Calculations on tantalum(IV) sulfide (P-6m2) with r2SCAN+rVV10 (remark: the magnetic order is undecided) yield a site magnetic moment (max.) of 0.32 μB, a μ<sub>0M</sub> of 0.13 T, an unsigned degree of spin polarisation at E<sub>F</sub> of 53 % and an energy change from FM to the most stable non-FM ordering of 1 meV per magnetic atom.